Calculated properties

Task: estimate the GGA-PBEsol result for GaIn2P3 [Imm2, #44].
Answer: shear modulus (VRH average) 37.63 GPa, Hill-averaged Young's modulus 96.07 GPa, ν_VRH 0.277, Vickers hardness (empirical model) 5.683 GPa and longitudinal acoustic velocity (polycrystalline average) 5.136 km s⁻¹

Q: What does rMS-RPBEl give for CdTaN2 [P4/mmm, #123]?
A: The calculated E_gap is 0.00 eV.

Task: estimate the revTPSS result for Ti6C [Cmmm, #65].
Answer: ΔEf -0.24 eV/atom

Q: What does vdW-DF3-opt1 give for CoIr3Sb4Te4 [R3]?
A: The mean atomic volume is 21.8 Å³ per atom.

Q: What does r²SCAN give for InGaP2 [Cmmm]?
A: The mean atomic volume is 24.2 Å³ per atom.

Task: estimate the PET-OMat-S (machine-learned potential) result for Cu2Sb-type MnAlGe (P = 5 GPa) (remark: without LO-TO splitting).
Answer: maximum zone-center phonon frequency (no LO-TO splitting) 343 1/cm

Q: What does HISS give for Cd2ZrO4 [Imma]?
A: The calculated min. direct gap is 4.264 eV.

Q: What does r²SCAN give for ZrHfNbN3 [P3m1] (-2.25% biaxial strain in the (0001) plane) (remark: without LO-TO splitting)?
A: The maximum zone-center phonon frequency (no LO-TO splitting) is 554 1/cm.

Task: estimate the PET-OMat-S (machine-learned potential) result for ScRuCo2C [P4/mmm] (+2% biaxial strain in the (001) plane) (remark: without LO-TO splitting).
Answer: maximum zone-center phonon frequency (no LO-TO splitting) 583 1/cm

Task: estimate the GGA-PBEsol result for Ba2P2O7 [C2/m, #12] (lattice fixed to that of Sr2P2O7) (remark: without LO-TO splitting).
Answer: maximum zone-center phonon frequency (no LO-TO splitting) 1108 1/cm

Task: estimate the PET-OMat-S (machine-learned potential) result for In2GaAsP2 [Cm, #8].
Answer: lowest optical phonon frequency at Γ (imaginary shown as negative) 40.64 1/cm

Q: What does HSE give for Ba4Ca2HfO8 [I4/mmm, #139]?
A: The highest zone-center phonon frequency of the computed cell is 584.1 1/cm.

Task: estimate the HSE result for MgCu2SiSe4 [Pmn2_1, #31] (+2.4% [010] uniaxial strain).
Answer: calculated E_gap 2.08 eV

Task: estimate the r²SCAN+D3(BJ) result for LuSb2O4Cl [P4/mmm, #123].
Answer: mean atomic volume 15.1 Å³ per atom

Q: What does r²SCAN give for HfZrZn2Cu2Al2 [P-4m2, #115]?
A: The mean atomic volume is 15.4 Å³ per atom.

Task: estimate the HSE result for Na2LiAg3C6 [R32, #155] (+1.5% [11-20] uniaxial strain).
Answer: calculated E_gap 3.06 eV